Calculated properties

Q: What does DFT (PBEsol) give for wurtzite AlN alloyed with La at 16.7% of the cation sites (film orientation (0001), 0% biaxial strain, Al40La8N48 simulation cell, one quasi-random structure) (remark: not checked against measurements)?
A: The static dielectric constant perpendicular to c at fixed strain is 11.90 and the κ_33 (static, fixed strain) is 14.01.

Task: estimate the r²SCAN+rVV10 result for the reaction C2F3O2* + H2 → CF3COOH + H* at a full inhibitor layer of CF3COOH (bound by CF3COOH + NH2* → C2O2F3* + NH3; 3.4 per nm²) on a-Si3N4 with 4.3 NH2/nm² and 4.3 NH/nm² (in-plane cell area 1.16 nm²) (remark: one patch of a glass that a learned potential made; the slab has a lower form).
Answer: Bader charge of the reacting Si atom at the transition state 3.13 e

Task: estimate the HISS result for the point defect Vac_Si in HfSiO4 (I4_1/amd, #141) (total magnetic moment 1 μB for q = -1 and 2 μB for q = -2, metastable configuration at q = -2) (remark: one charge is never the lowest (negative U); a lower electronic state was found; such barriers missed their lab check, and real ones can be far lower).
Answer: classical barrier to electron trapping by the defect in charge state -1, from configuration-coordinate curves 0.02 eV and Marcus activation energy for electron capture by the defect in charge state -1 0.01 eV

Task: estimate the r2SCAN meta-GGA result for a nearest-neighbor Vac_Ga–Mn_Ga pair in GaN (spin magnetic moments of 1 and 2 μB in charge states +2 and +1, respectively) (remark: the spin is unsure; may be a broken-symmetry spin state; such barriers missed their lab check, and real ones can be far lower).
Answer: classical barrier for hole capture at charge state +1 (configuration-coordinate diagram) 0.12 eV and non-radiative hole-capture barrier by Marcus theory, starting from charge state +1 0.11 eV

Task: estimate the r²SCAN-D4/SMD//B3LYP-D4 with no outer waters result for the aqueous equilibrium [Ag(S2O3)(H2O)]⁻ + S2O3²⁻ ⇌ [Ag(S2O3)2]³⁻ + H2O (ligand, in any protonation state: thiosulfate) (remark: the same calculation in ωB97M-V/SMD missed its lab check; the method's mean absolute error on like measurements is 8.8 log units).
Answer: log10 of the stability constant at 25 °C 13.1

Q: What does RPBE on PBEsol geometries give for the Mo vacancy at the ⟨100⟩ edge dislocation in Mo (Im-3m) (Burgers vector ⟨100⟩, line along ⟨011⟩, glide plane (011), one defect per 8.9 Å of line) (remark: the same calculation in r2SCAN missed its lab check in other metals)?
A: The dislocation binding energy E_b (E_b > 0 means attraction) is 2.30 eV.

Task: estimate the ωB97X-D3(BJ) result for gaseous TiCl4(NMe3) (name: tetrachloro(trimethylamine)titanium).
Answer: Ti Hirshfeld charge 0.39 e, lowest Hirshfeld partial charge on any Cl atom -0.16 e, most positive Cl net atomic charge by Hirshfeld partitioning -0.14 e and Hirshfeld charge on the trimethylamine ligand 0.20 e

Q: What does r²SCAN ΔSCF on r²SCAN+rVV10 geometries give for an S atom (bonded to H and C, and to Ni of the surface) of intact adsorbed BuSH on bare NiAl(110) (coverage 1.08 per nm²) (remark: its lab check passed, but had no case like this)?
A: The S 2p3/2 core-level binding energy relative to E_F (calibrated against one experimental peak) is 163.64 eV.

Task: estimate the ωB97M-V/SMD//B3LYP-D4 result for the breaking of the Ge-Si bond in a cluster model of SiGe, Ge(GeH3)(SiH3)(OH)-SiH3, on reaction with HF2⁻ in the aqueous phase (1 M etchant, +3 explicit H2O, direct reaction, no adduct formed) (remark: this method missed its lab check; rough, as its top isn't a saddle; ωB97M-V's barriers for Ge and SiGe are far above those from measured etch rates).
Answer: Δ‡G at 25 °C (greatest increase from the reactants or any preceding local minimum) 142.7 kJ/mol, base-10 logarithm of the per-bond Eyring rate in s⁻¹ at 25 °C and an etchant concentration of 1 mol L⁻¹ -12.2 and log_10 of the per-bond second-order Eyring rate constant (M⁻¹ s⁻¹) at 25 °C in the dilute limit -12.2

Q: What does rev-vdW-DF2 give for AlH2Cp adsorbed on Al-terminated θ-CuAl2(001)?
A: The change in zero-point energy upon adsorption is 0.04 eV, the Δφ on adsorption at 1.46 nm² per adsorbate is -0.24 eV and the highest harmonic vibrational frequency of the adsorbate is 3149 1/cm.

Task: estimate the RPBE at r²SCAN's lattice result for a nearest-neighbor Ga_i–C_O pair in beta-Ga2O3 (net charge +1, O and Ga sites with coordination numbers 3 and 4 respectively, near-Cs geometry of C1 symmetry).
Answer: average C–Ga bond length over 2 bonds to the defect C 1.850 angstrom

Task: estimate the r²SCAN + T-matrix result for the point defect Fe_Si in 3C-SiC (q = +1, spin S = 1/2) (remark: not checked against measurements; the defect's scattering is probably a little low; a weak resonance can come from the cell's size; leaves out scattering by the defect's spin or reorientation).
Answer: frequency of resonant phonon scattering 6.3 THz